First-principles data

RPBE//rev-vdW-DF2 predicts that the conversion of adsorbed CH$_3$N(CH$_3$)CHCN(CH$_3$)CH$_3$ and adsorbed oxygen into adsorbed CH$_3$N(CH$_2$)CHCN(CH$_3$)CH$_3$ and adsorbed OH on Co(0001) (remark: not checked against measurements) has a reaction energy E$_{rxn}$, non-interacting separate adsorbates of 0.37 eV. r²SCAN+rVV10 predicts that polar orthorhombic (Pca21) ZrO2 with Sr on 3.12% of the cation sites and compensating vacancies on 1.56% of the O sites ((111) film at +1% biaxial strain, one quasi-random Zr31SrO63 cell, uniform polarization reversal through the tetragonal structure) has a mean distance moved by the anions relative to the cations of 0.505 Å and an effective charge of an anion over its travel of -1.97 e. GGA-PBEsol predicts that an anatase cell of 8 TiO$_2$ units with 1 Ga and 1 Ta occupying Ti positions (minimum-energy configuration among those examined, no residual stress, sp. gr. P$\bar{4}$2m, anatase parent-cell axes (a ≤ b)) (remark: the same calculation in PBEsol on the r2SCAN+rVV10 structure missed its lab check) has an optical dielectric constant along the a axis of 6.25, a high-frequency dielectric constant along b of 6.25 and a clamped-ion dielectric constant in the c direction of 5.76. HISS + transition-state theory with r²SCAN prefactors gives an O vacancy holding one H in amorphous InGaZnO4 of low density (5.24 g/cm³) (mean over sites) (remark: a learned potential made the glass; not checked against measurements) a log10 k$_{hop}$(100 °C) in s⁻¹, minimum-E$_a$ H migration between metal cations, defect charge +1 of -5.6, a log10 k$_{hop}$(250 °C) in s⁻¹, minimum-E$_a$ H migration between metal cations, defect charge +1 of -0.2 and a log10 k$_{hop}$(400 °C) in s⁻¹, minimum-E$_a$ H migration between metal cations, defect charge +1 of 2.8.